First-principles data

compound; space group; system; method; remark; result
TeBr; C2/m; +2.25% shear strain between [010] and [100]; r2SCAN+D3(BJ); -; "energy relative to the unstrained cell 0.710 meV/atom; shear stress 0.300 GPa"
W5Mo4; I4/mmm; +4.5% uniaxial strain along [110]; EAM (force field); -; "energy relative to the unstrained cell 35.18 meV/atom; uniaxial stress, positive in tension 15.88 GPa"
MgHg3S2Se2; R3m, No. 160; (0001) plane strained biaxially by +2%; DFT (PBEsol); -; "energy relative to the unstrained cell 5.763 meV/atom; mean in-plane stress, positive in tension 1.760 GPa"
Ga4BPAs4; Imm2; -1% biaxial strain in the (100) plane; DFT (PBEsol); -; "energy relative to the unstrained cell 2.294 meV/atom; mean in-plane stress, positive in tension -1.825 GPa"
W4Se5Te3; P3m1, No. 156; (0001) plane strained biaxially by +2%; r2SCAN+D3(BJ); -; "energy relative to the unstrained cell 10.51 meV/atom; mean in-plane stress, positive in tension 3.744 GPa"
CsPbBr3 (caesium lead bromide); Cmcm, No. 63; +2% strain along [100], no Poisson relaxation; DFT (PBEsol); -; "energy relative to the unstrained cell 1.265 meV/atom; uniaxial stress, positive in tension 0.558 GPa"
ZrAu3; Pmmn, No. 59; (010) biaxial strain, ε∥ = +3%, ε⊥ = 0; EAM (force field); doubtful: it relaxed to a cell whose proportions differ from the given one's by over 8%; "energy relative to the unstrained cell 29.00 meV/atom; mean in-plane stress, positive in tension 7.456 GPa"
VMnFeGa; F-43m; +3.6% uniaxial strain along [111]; PET-OMat-S (machine-learned potential); -; "energy relative to the unstrained cell 12.63 meV/atom; uniaxial stress, positive in tension 9.039 GPa"